B$_{6}$P$_{5}$N in P$\bar{6}$2m / GFN1-xTB (tight binding) (remark: doubtful: the cell and its end members may not have kept one structure) / mixing enthalpy with respect to P63/mmc BN and P63/mmc BP 138.6 meV per atom